DFT results

## Ga3AlSbAs3 in Amm2
SCAN+rVV10 results
direction-averaged hole mass mh (harmonic mean): 0.091 mₑ

## InAl4SbP4 in Cm
DFT-r2SCAN results
direction-averaged hole mass mh (harmonic mean): 0.345 mₑ
frequency of the highest optical mode at Γ in the computed cell: 439.1 cm^-1
enthalpy of mixing ΔH_mix from the Cm end members InAl4Sb5 and InAl4P5: 38.87 meV/atom

## aluminium monoxycarbide in P-4m2
DFT (LDA) results
direction-averaged hole mass mh (harmonic mean): 0.700 mₑ

## LuH2Br in R-3m
r²SCAN+D3(BJ) results
direction-averaged hole mass mh (harmonic mean): 0.238 mₑ

## Y2VAsO8 in I-4m2
revTPSS results
direction-averaged hole mass mh (harmonic mean): 3.773 mₑ

## Be3Mg2CdSe6 in C2
r²SCAN+D4 results
direction-averaged hole mass mh (harmonic mean): 0.451 mₑ

## Ga3ScO6 in R-3
r²SCAN+D3(BJ) results
direction-averaged hole mass mh (harmonic mean): 1.817 mₑ

## RbLiSe in P-6m2
LMBJ results
remark: doubtful
direction-averaged hole mass mh (harmonic mean): 1.374 mₑ

## Fr2LuAgI6 in Fm-3m
OFR2 results
direction-averaged hole mass mh (harmonic mean): 0.521 mₑ

## RbCsAuBi in Ama2
DFT-HSE06 results
remark: doubtful
direction-averaged hole mass mh (harmonic mean): 1.478 mₑ

## Na4AuI2Cl in P2/m
r²SCAN+D3(BJ)-ATM+SOC results
direction-averaged hole mass mh (harmonic mean): 0.791 mₑ

## SrCa3Se8 in P2
DFT-r2SCAN results
remark: doubtful
direction-averaged hole mass mh (harmonic mean): 0.913 mₑ

## Bi2SO6 in Ccce
DFT-r2SCAN results
remark: doubtful: two programs disagree under PBEsol
direction-averaged hole mass mh (harmonic mean): 1.665 mₑ

## Al2In2PAsSb2 in Fmm2
DFT-PBEsol results
remark: doubtful: the gap is so narrow that the bands may be inverted
direction-averaged hole mass mh (harmonic mean): 0.084 mₑ

## BaLa2TiO6 in R3
PBEsol+U results
direction-averaged hole mass mh (harmonic mean): 1.631 mₑ

## TlAlPAs in P-4m2
DFT-r2SCAN results
direction-averaged hole mass mh (harmonic mean): 0.110 mₑ